| formula | space group | case | theory | result |
|---|---|---|---|---|
| Ba2Cu2VF12 | P-1 | - | r2SCAN+U and HSE06 | electronic part of the relative permittivity (εel) 2.52; ionic contribution to the dielectric constant 7.78; refractive index 1.59; birefringence Δn 0.029; below-gap reflectance 0.051; clamped-ion polarisability 18.4 Å³ per formula unit |
| orthorhombic MgGeN2 | Pna21 | at 300 K | DFT-r2SCAN | median mean free path (MFP) of heat-conducting phonons 280 nm; median phonon group velocity (heat-carrying modes) 4.3 km s⁻¹; thermal-conductivity-weighted median phonon lifetime 59 ps |